Calculations on the point defect Br_Se in tetragonal RbNa2TaSe4 in #121 (1 in 16) with HISS (remark: doubtful) yield a total spin moment per cell of 1 μB.